CdIn4P4S (R3m); r²SCAN+rVV10; total magnetic moment per atom 0.00 μB per atom